Simulation summary

DFT (PBEsol) gives the (111) surface of delta-TiH2 (Fm-3m) (15.3 Å film) a density of states within about 0.2 eV of the Fermi level of 0.691 states/eV per atom.

DFT (PBEsol) predicts that a film with its surfaces parallel to the (001) planes of NbSi6Ta2 (~13 Å slab cut parallel to the {0001} planes of the hexagonal parent structure) has a density of states within about 0.2 eV of the Fermi level of 0.652 states/eV per atom.